{"compound": "amorphous oxide of Ga and Zn in the atomic ratio 1:1", "system": "O atom (bonded to 1 Ga and 2 Zn; 3.87 Å from the defect) at an O vacancy holding two H (charge +2; as one H on metal and a hydroxyl; the missing O was bonded to 1 Ga and 2 Zn; nearest metals Ga at 1.7 Å, Zn at 2.1 Å, Zn at 2.1 Å, Zn at 2.9 Å and Zn at 3.8 Å)", "method": "r²SCAN", "remark": "not checked against measurements; a learned potential made the glass; without the cell's charged background, about 0.2 eV higher per unit of positive charge; with the core hole its sign may differ", "initial-state O 1s binding-energy shift (relative to its element's mean in the defect-free film) [eV]": -0.11, "initial-state O 1s binding-energy shift (relative to the same atom without the defect) [eV]": 0.31}
{"compound": "the aqueous cleavage of the Si-Si bond of Si(OSiH3)(SiH3)2-SiH3 (a cluster model of silicon under its native oxide) by HF2⁻", "system": "3 further explicit waters, etchant at 1 mol/L, associative path", "method": "ωB97M-V/C-PCM//B3LYP-D4", "remark": "this method missed its lab check; in ωB97M-V/SMD it lies below a neighboring minimum, so is no barrier from that side", "Gibbs energy of the second transition state relative to the separated reactants (Si-Si breaks, 25 °C) [kJ/mol]": 73.3, "Gibbs energy of the third transition state relative to the separated reactants (2 H transfers, 25 °C) [kJ/mol]": 74.9}
{"compound": "amorphous SiO₂ surface with 4.1 OH groups per nm²", "system": "band of the Si-O stretch of OH bonded to Si (mixed with the bend of OH bonded to Si; motion of the slab's own bonds; one mode per cell) at the reacting site after the step O-H* + (O)2MoCl3* → (O)3MoCl2* + HCl (earlier: MoCl5 binds at O-H and loses Cl as HCl, then the grafted group loses Cl as HCl to another O-H), slab model with a cell area of 1.5 nm²", "method": "r2SCAN+rVV10", "remark": "such values missed their lab check in r2SCAN+rVV10; one small patch, and a learned potential made the glass; the product may have lower forms", "harmonic wavenumber [cm-1]": 1010}
{"compound": "wurtzite GaN", "space_group": "P63mc", "system": "Ca on Ga's site next to F on N's site, charge +1", "method": "r²SCAN", "Bader charge of Ga (mean over 3 atoms 2.6 Å from the defect's centre) [e]": 1.61, "Bader charge of N (one atom 2.8 Å from the defect's centre) [e]": -1.67, "Bader charge of N (mean over 2 atoms 2.9 Å from the defect's centre) [e]": -1.67, "Bader charge of N (one atom 3.0 Å from the defect's centre) [e]": -1.62, "Bader charge of N (mean over 2 atoms 3.2 Å from the defect's centre) [e]": -1.61, "Bader charge of N (mean over 2 atoms 3.3 Å from the defect's centre) [e]": -1.60}
{"compound": "monoclinic hafnium(IV) oxide", "system": "Pd substituting for Hf, charge +1, spin 1/2, about C1 symmetry, nucleus: O with 3 Hf at 2.04 to 2.18 Å, 2.72 Å from the atom with the most spin", "method": "HSE", "net p spin on the atom (in its PAW sphere) [electrons]": 0.047}
{"compound": "amorphous phase of In-Ga-Zn-O with 1:1:4 cation stoichiometry", "system": "O atom (bonded to 4 Zn; 3.46 Å from the defect) at interstitial H (charge -1; as H on metal; nearest metals Zn at 1.6 Å, Ga at 2.2 Å, Ga at 2.6 Å, Ga at 3.0 Å and Zn at 3.1 Å)", "method": "LAK on r2SCAN geometries", "remark": "such values missed their lab check; a learned potential made the glass; usually not the lowest form at this charge; includes a lasting rearrangement of the glass", "quadrupole coupling C_Q of ¹⁷O [MHz]": 1.35}
{"compound": "amorphous oxide of Ga and Zn in the atomic ratio 1:2", "system": "Zn atom (bonded to 4 O; 3.65 Å from the defect) at interstitial H (charge -1; as a hydroxyl; nearest metals Zn at 2.4 Å, Zn at 2.4 Å, Zn at 2.4 Å, Zn at 2.7 Å and Ga at 2.9 Å)", "method": "LAK on r2SCAN geometries", "remark": "such values missed their lab check; a learned potential made the glass; it may ionize in a larger cell; metals trap two of the electrons, and in HSE06 such forms are almost never as stable as charge +1; includes a lasting rearrangement of the glass", "quadrupole coupling C_Q of ⁶⁷Zn [MHz]": 30.4}
{"compound": "indium substituting for aluminum at the Σ5 (310)[001] symmetric tilt grain boundary in θ-CuAl₂", "system": "one solute per 0.91 nm² of boundary area", "method": "r²SCAN", "remark": "not checked against measurements", "segregation energy from a substitutional site in bulk CuAl2 (negative if bound) (most stable site) [eV]": -0.35}